Within PBEsol, the band of the Si-O stretch of OH bonded to Si (the higher in wavenumber of 2 such; one mode per cell) at the reacting site before the step Al-O-H* + Hf(NMe2)4 → Al-O-Hf(NMe2)3* + HNMe2 (earlier: AlMe3 monomer binds at O-H and loses Me as CH4, then H2O replaces the grafted group's Me with OH, releasing CH4 (twice)) on hydroxylated (101) face of α-cristobalite SiO2 with 4.9 OH nm⁻² present as single silanols (in-plane cell area of 1.6 nm²) is found to have an average length of the bonds undergoing the stretching vibration of 1.619 Å.